Calculated properties

[PET-MAD-S 1.6 (machine-learned potential)] Ag2CuMg in I4/mmm, no. 139: K0 = 83 GPa
[PET-OMat-S (machine-learned potential)] Cu5Ru in Pm, no. 6: K0 = 159 GPa
[PET-OMAD-S (machine-learned potential)] Ga2In2S3Se3 in C2, no. 5: K0 = 73 GPa
[MACE-MPA-0 (machine-learned potential)] Mg2Pd6Sc3Y in I4mm, no. 107: K0 = 90 GPa
[MACE-MPA-0 (machine-learned potential)] CuEuGa2 in Cmcm, no. 63: K0 = 54 GPa
[GGA-PBEsol] FLaO3Se in P21/m, no. 11: K0 = 38 GPa
[PET-OMat-S (machine-learned potential)] Ni8Al in I4/mmm: K0 = 196 GPa
[GGA-PBEsol] PdNiCu4 in P4/mmm: K0 = 184 GPa
[rVV10] BiInS3 in Cm: K0 = 39 GPa
[r2SCAN meta-GGA] La4SbN2 in Cmcm: K0 = 75 GPa
[SevenNet-l3i5 (machine-learned potential)] Ba2MgO6Se in Fm-3m, no. 225: K0 = 119 GPa
[GGA-PBEsol] Ni5Si in Cmmm, no. 65: K0 = 236 GPa
[GGA-PBEsol] As6CoPd in C2/m, no. 12: K0 = 115 GPa
[PET-OMat-S (machine-learned potential)] Cu2HfSc3 in P4/mmm, no. 123: K0 = 82 GPa
[GGA-PBEsol] AgAlSiTe3Se in P1: K0 = 34 GPa
[PET-OMat-S (machine-learned potential)] Al8CoPt2Ru5 in I4/mmm, no. 139: K0 = 189 GPa